AgGaGeSe4 in I-4 by r²SCAN => powder SHG coefficient 40.9 pm/V, largest second-harmonic generation d coefficient for all-parallel polarisations 55.9 pm/V, Miller's ratio 0.168 pm/V
InGe2NbO8 in I-4m2 by r²SCAN => powder SHG coefficient 2.24 pm/V, largest second-harmonic generation d coefficient for all-parallel polarisations 3.06 pm/V, Miller's ratio 0.050 pm/V
wurtzite beryllium telluride in P63mc by r²SCAN => powder SHG coefficient 6.07 pm/V, largest second-harmonic generation d coefficient for all-parallel polarisations 14.9 pm/V, Miller's ratio 0.031 pm/V
KNdSiS4 in P21 by r²SCAN => powder SHG coefficient 1.75 pm/V, largest second-harmonic generation d coefficient for all-parallel polarisations 2.77 pm/V, Miller's ratio 0.045 pm/V
BaSrHf2O6 in I-42m by r²SCAN => powder SHG coefficient 0.47 pm/V, largest second-harmonic generation d coefficient for all-parallel polarisations 0.65 pm/V, Miller's ratio 0.014 pm/V
Y3Ga5ZrO14 in P321 by r²SCAN => powder SHG coefficient 1.33 pm/V, largest second-harmonic generation d coefficient for all-parallel polarisations 1.93 pm/V, Miller's ratio 0.060 pm/V
lutetium carbodiimide (Lu2(CN2)3) in R32 by r²SCAN => powder SHG coefficient 2.53 pm/V, largest second-harmonic generation d coefficient for all-parallel polarisations 3.67 pm/V, Miller's ratio 0.136 pm/V
NaCaSiO3(OH) in P21 by r²SCAN => powder SHG coefficient 0.27 pm/V, largest second-harmonic generation d coefficient for all-parallel polarisations 0.40 pm/V, Miller's ratio 0.062 pm/V
PbZrO3 in Pba2 by r²SCAN => powder SHG coefficient 1.94 pm/V, largest second-harmonic generation d coefficient for all-parallel polarisations 2.78 pm/V, Miller's ratio 0.022 pm/V
Cu2Al2Te3Se in C2 by r²SCAN => powder SHG coefficient 21.0 pm/V, largest second-harmonic generation d coefficient for all-parallel polarisations 33.5 pm/V, Miller's ratio 0.055 pm/V
lithium zinc germanate (Li2ZnGeO4) in Pc by r²SCAN => powder SHG coefficient 0.59 pm/V, largest second-harmonic generation d coefficient for all-parallel polarisations 1.29 pm/V, Miller's ratio 0.064 pm/V
MgCdTeSe in R3m by r²SCAN => powder SHG coefficient 15.4 pm/V, largest second-harmonic generation d coefficient for all-parallel polarisations 26.9 pm/V, Miller's ratio 0.144 pm/V